DFT results

- NaBaB11C (#44): r2SCAN+rVV10 energy relative to competing phases 39 meV atom⁻¹
- CaRuO5 (P1): r²SCAN (remark: the magnetic order is undecided) largest atom-resolved magnetic moment 0.79 μ_B, magnetization 0.04 T, energy of the lowest non-ferromagnetic order relative to the ferromagnetic state -13 meV per magnetic atom
- BiCu3Fe4O12 (Im-3), (211) surface: r²SCAN surface energy σ 1.10 J/m^2
- TlZn2AuO4 (#166): r²SCAN (remark: with spin-orbit coupling) energy relative to competing phases 36 meV atom⁻¹
- B8 aluminum phosphide: r2SCAN+rVV10 crystal density 3.02 g/cm^3, energy relative to competing phases 282 meV atom⁻¹, crystal binding energy relative to isolated atoms 4.09 eV/atom, D(E_F) 0.10 per eV per atom [measured: AlP (F-43m): cohesive energy = 193 kcal/mol; AlP (cubic, F-43m): density = 2.4 g/cm³ (300 K)]
- GeMo2N4 (#39): r²SCAN heat of formation -0.41 eV/atom
- CaGa2Te4 (#164): r²SCAN heat of formation -0.76 eV/atom
- Ga4SnO8 (P2/m): r2SCAN+rVV10 cell volume per atom 11.3 Å3/atom
- Mo2MnIr9 (#166), (02-21) slab: r2SCAN+rVV10 work function Φ 5.18 eV
- CrCoAl2 (#123), (110) slab: PBEsol work function Φ 4.65 eV
- CuAuO(SeO3) (#2): r2SCAN+rVV10 heat of formation -0.57 eV/atom
- Ge6As2Te9 (R3m): vdW-DF-cx cell volume per atom 29.7 Å3/atom
- CsGa3Te8Cl12 (#1): DD-r2SCANH with spin-orbit coupling calculated bandgap 1.79 eV
- Li5Cd4Al2VS12 (#3): HSE06 calculated bandgap 1.68 eV
- KFeCrV2O8(OH) (P21/m): r²SCAN (remark: the magnetic order is undecided) magnetization M 0.13 μB per atom
- W3SiN5 (#147): r²SCAN magnetization M 0.00 μB per atom